Computed values

## monoclinic HfO2 in P21/c, Al on Hf's site, charge -1
DFT-HSE06 results
distance from Al to O (the nearest O): 1.85 Å
stretching force constant between Al and O (the nearest O): 5.3 eV/Å²
distance from Al to O (the 2nd nearest O): 1.92 Å
stretching force constant between Al and O (the 2nd nearest O): 2.9 eV/Å²
distance from Al to O (the 3rd nearest O): 1.95 Å
stretching force constant between Al and O (the 3rd nearest O): 0.9 eV/Å²